{"formula": "c-BN", "case": "defect pair of interstitial H and C on the B site (H_i–C_B), net charge -1, electron spin 1/2, roughly Cs local symmetry", "xc": "HSE", "remark": "this charge is never the stable one", "net unpaired spin on all boron atoms combined [electrons]": 0.15, "net unpaired spin on all carbon atoms combined [electrons]": 0.45, "net unpaired spin on all hydrogen atoms combined [electrons]": 0.01, "net unpaired spin on all nitrogen atoms combined [electrons]": 0.38}
{"formula": "4H-SiC", "sg": "P63mc, hexagonal", "case": "defect pair of Cl on the C site and B on the Si site (Cl_C–B_Si), 4H, charge state +1, S = 1/2, hexagonal C and quasi-cubic Si sites, approximately C1 symmetry", "xc": "r2SCAN on HSE06 geometries", "net unpaired spin on all boron atoms combined [electrons]": 0.02, "net unpaired spin on all carbon atoms combined [electrons]": 0.27, "net unpaired spin on all chlorine atoms combined [electrons]": 0.02, "net unpaired spin on all silicon atoms combined [electrons]": 0.69}
{"formula": "MgO", "case": "defect pair of a vacancy on the O sublattice and B on the Mg site (V_O–B_Mg), net charge +2, electron spin 1/2, roughly Cs local symmetry", "xc": "HSE", "net unpaired spin on all boron atoms combined [electrons]": 0.02, "net unpaired spin on all magnesium atoms combined [electrons]": 0.73, "net unpaired spin on all oxygen atoms combined [electrons]": 0.25}